First-principles data

Si2N2O [No. 36], complex formed by substitutional B on the Si site and a N vacancy (B_Si–V_N) by hybrid DFT (HSE06) (remark: B_Si–v_N(+2) can rearrange into a lower defect; B_Si–v_N can rearrange into a lower defect; v_N can rearrange into a lower defect) → binding energy Eb ((B_Si-V_N)²⁺ formed from B_Si⁺ + V_N⁺, energy released on pairing) 3.73 eV
2H-WSe2, interstitial Ti (Ti_i) by r2SCAN+rVV10 with HSE06 band edges (remark: further charges may be stable) → unpaired-spin count for q = +2 2, unpaired-spin count for q = +1 3
CuScS2 [No. 156], native Sc interstitial (Sc_i) by r2SCAN with HSE06 band edges (remark: further charges may be stable) → zero-phonon line energy E_ZPL for capture of a hole by the defect with charge +2 1.02 eV, E_rel (h⁺ capture at q = +2) 0.28 eV, average phonon energy for hole capture in charge state +2 33 meV, lower bound on the Huang–Rhys factor S for hole capture in charge state +2 8.3, crossing-point barrier for nonradiative multiphonon hole capture by the center in charge state +2 0.49 eV, photoluminescence peak energy for radiative recombination of a valence-band hole with the defect in charge state +2 0.74 eV
CdGaPS [R3m], (11-20) surface, ending in CdGaPS over CdGaPS, from the bulk band edges by DFT (r2SCAN) → E_vac − E_CBM 4.07 eV
Y2Cr2Si2C [No. 12], (0 0 1) slab, Si termination above Y by DFT (r2SCAN) → outward relaxation of surface Si atoms relative to the slab center -0.02 Å
Cs3AlO3 [P21/c], (110) surface, ending in Cs over Cs, O (out of CsO), CsO, Cs, AlO, O, AlO, Cs, O (out of CsO) and CsO, from the bulk band edges by hybrid DFT (HSE06) → IP 3.26 eV
BaAl(BO3)F2 [No. 190], substitutional Mg on the Al site (Mg_Al) by r2SCAN with HSE06 band edges → 0–0 transition energy for electron capture starting from charge state 0 6.09 eV, E_rel (e⁻ capture at q = 0) 1.57 eV, average phonon energy ⟨ħω⟩ for electron trapping at a defect of charge 0 84 meV, Huang–Rhys factor (lower bound) for electron capture in the 0 charge state 18.6, classical energy barrier to non-radiative electron capture by the defect in charge state 0 3.26 eV, Eem (radiative e⁻ capture, initial charge 0) 4.52 eV
Hf4CN3 [No. 221], (1 0 0) slab, Hf2N2 termination above Hf2CN by DFT (r2SCAN) → electron work function 2.09 eV
Zn2SnSiAs4 [I-4], Ce on Zn's site, site 2c at 0 0.5 0.25 by r2SCAN with HSE06 band edges (remark: further charges may be stable) → unpaired-spin count for q = +1 1, unpaired-spin count for q = -1 1
ordered Mg0.25Hg0.5Cd0.25Te [No. 121], substitutional Li on the Mg site (Li_Mg), at the allowed chemical potentials that minimize its formation energy by r2SCAN+rVV10 with HSE06 band edges → energy of formation for net charge +1 with the electron chemical potential at the VBM 0.86 eV, energy of formation for net charge 0 with the electron chemical potential at the VBM 0.82 eV, energy of formation for net charge -1 with the electron chemical potential at the VBM 0.85 eV
LaInS3 [No. 62], La on the In site (La_In) by r2SCAN with HSE06 band edges → 0–0 transition energy for electron capture starting from charge state +1 1.53 eV, E_rel (e⁻ capture at q = +1) 0.75 eV, average phonon energy ⟨ħω⟩ for electron trapping at a defect of charge +1 24 meV, Huang–Rhys factor (lower bound) for electron capture in the +1 charge state 32.1, classical energy barrier to non-radiative electron capture by the defect in charge state +1 0.20 eV, Eem (radiative e⁻ capture, initial charge +1) 0.78 eV
ZnInGaO4 [No. 63], substitutional N on the O site (N_O), 8g site at (0.24, 0.51, 0.25) by hybrid DFT (HSE06) → transition level ε(0/−) measured from the VBM 1.23 eV, transition level ε(0/−) measured down from the CBM 1.51 eV
CaCo2Ga3 [No. 63], (1 0 0) slab, a half layer of CaGa termination above Ga by DFT (r2SCAN) → outward relaxation of surface Ca atoms relative to the slab center -0.32 Å, outward relaxation of surface Ga atoms relative to the slab center -0.07 Å
Sc4In2O9 [No. 165], substitutional Zr on the Sc site (Zr_Sc), Wyckoff 4d, x = 1/3, y = 2/3, z = 0.02, chemical potentials most favourable to this defect by r2SCAN with HSE06 band edges → E_form (EF at midgap) -0.46 eV
SnSiSe3 [No. 14], Sn vacancy (V_Sn), at the allowed chemical potentials that minimize its formation energy by r2SCAN+rVV10 with HSE06 band edges (remark: further charges may be stable) → E_form (EF at midgap) 0.22 eV
hcp Ho [No. 194], (10-10) slab, Ho termination above Ho by DFT (r2SCAN) → isotropic part of the surface stress tensor (positive for tension) 0.8 N/m
Ba2BiInSe5 [No. 36], In on the Bi site (In_Bi), at the allowed chemical potentials that minimize its formation energy by r2SCAN+rVV10 with HSE06 band edges (remark: further charges may be stable) → energy of formation for net charge 0 with the electron chemical potential at the VBM 0.27 eV, energy of formation for net charge -1 with the electron chemical potential at the VBM 2.19 eV, energy of formation for net charge -2 with the electron chemical potential at the VBM 4.05 eV
SmMg2H7 [P41212], (101) surface, ending in 3 H over H, from the bulk band edges by hybrid DFT (HSE06) (remark: 4f levels left out) → E_vac − E_CBM 2.65 eV
Sr3Sc2O6 [No. 139], substitutional N on the O site (N_O), lattice site 4e (0, 0, 0.3), growth environment where the defect forms most readily by r2SCAN with HSE06 band edges (remark: further charges may be stable) → E_form (EF at midgap) 1.72 eV
titanite-type CaAlSiO4F, (1 0 0) slab, O termination above O and CaAlSiF, from the bulk band edges by DFT (r2SCAN) → E_vac − E_CBM 1.19 eV
ordered BeTe0.6Se0.4 [No. 119], substitutional Li on the Be site (Li_Be), Wyck. 2a, frac. coords. 0 0 0 by DD-RSH-CAM → transition level ε(0/−) measured from the VBM 0.11 eV, transition level ε(0/−) measured down from the CBM 2.85 eV
Ag2CdGeTe3Se [No. 8], (0 1 0) slab, AgTe termination above AgTe, from the bulk band edges by r2SCAN+rVV10 → E_vac − E_CBM 5.19 eV
51R-SiC, (01-12) slab, a half layer of Si2C2 termination above Si2C2 and Si3C3, from the bulk band edges by hybrid DFT (HSE06) → E_vac − E_CBM 3.17 eV [measured: SiC (4H, P63mc): electron affinity = 3.2 eV]
scheelite-type CaZnF4, Ca on the Zn site (Ca_Zn), at the allowed chemical potentials that minimize its formation energy by r2SCAN with HSE06 band edges → energy of formation for net charge +1 with the electron chemical potential at the VBM -1.26 eV, energy of formation for net charge 0 with the electron chemical potential at the VBM 0.48 eV
beta-Si3N4, complex formed by substitutional Al on the Si site and substitutional O on the N site (Al_Si–O_N) by hybrid DFT (HSE06) (remark: the host may rearrange around Al_Si–O_N(-2); shallow levels aren't counted) → most negative thermodynamically stable charge state -2 e
GeSe2 [No. 43], substitutional Sb on the Ge site (Sb_Ge), 16b site (0.12, 0.14, -0.02) by r2SCAN+rVV10 with HSE06 band edges → unpaired-spin count for q = +1 0.00, unpaired-spin count for q = 0 1, unpaired-spin count for q = -1 0.00
β-Ga2O3 [No. 12], complex formed by substitutional C on the O site and substitutional Cl on the O site (C_O–Cl_O) by PBE0 (remark: C_O–Cl_O(+5) may not be converged; the host may rearrange around C_O–Cl_O(+5)) → transition level ε(5+/+) measured from the VBM 2.38 eV
PdGeS3 [Cmc21] by r2SCAN+rVV10 → layer thickness d (between outermost atomic centres) 8.39 Å, center-to-center distance between adjacent layers in the bulk 10.36 Å, closest interlayer contact distance 3.64 Å
TiBr2 [No. 164], (10-13) slab, Br termination above Br, Ti and Br by r2SCAN+U+rVV10 → occupied surface-state level above the bulk VBM 0.16 eV, isotropic part of the surface stress tensor (positive for tension) 0.2 N/m
MgGa2SnAs4 [No. 121], Ga vacancy (V_Ga) by r2SCAN+rVV10 with HSE06 band edges (remark: further charges may be stable) → unpaired-spin count for q = +1 0.00, unpaired-spin count for q = -1 0.00, unpaired-spin count for q = -2 1, unpaired-spin count for q = -3 0.00
Hf2RuPdBi2 [No. 122], Hf vacancy (V_Hf), at the allowed chemical potentials that minimize its formation energy by r2SCAN with HSE06 band edges (remark: further charges may be stable) → E_form (EF at midgap) 2.46 eV
HfO2 [Pca21], Ta on Hf's site next to Zr on Hf's site by hybrid DFT (HSE06) (remark: shallow levels aren't counted) → highest stable q 1 e